Simulation summary

Compound & Space group & Functional & Result \\
\hline
C12H14Cl2N2O2 & C2/c, no. 15 & r2SCAN+rVV10 & average atomic basin volume of carbon from Bader analysis 9.2 Å3; average atomic basin volume of hydrogen from Bader analysis 5.6 Å3; average atomic basin volume of oxygen from Bader analysis 16.8 Å3; average atomic basin volume of nitrogen from Bader analysis 13.7 Å3; average atomic basin volume of chlorine from Bader analysis 29.8 Å3 \\
DyAg(C2O4)(SO4)·H2O & C2/m, no. 12 & r2SCAN+rVV10 & average atomic basin volume of silver from Bader analysis 19.5 Å3; average atomic basin volume of dysprosium from Bader analysis 12.9 Å3; average atomic basin volume of hydrogen from Bader analysis 1.7 Å3; average atomic basin volume of carbon from Bader analysis 4.6 Å3; average atomic basin volume of sulfur from Bader analysis 3.5 Å3; average atomic basin volume of oxygen from Bader analysis 15.2 Å3 \\